DFT results

crystal & symmetry & case & method & result \\
\hline
Co0.25Zn0.75Pt & P4/mmm & random alloy & r²SCAN & volume 14 Å³ per atom \\
RbEr$_2$Cu$_3$S$_5$ (1 3 0) & No. 63 & Cu-terminated, with Rb beneath & r²SCAN & outer atoms move out from slab middle (Cu) -0.66 Å \\